crystal & theory & interlayer distance at the interface [angstrom] \\
\hline
interface between Re (0001) and Ca-ended CaSnO$_3$ (010) & r²SCAN+rVV10 & 2.38 \\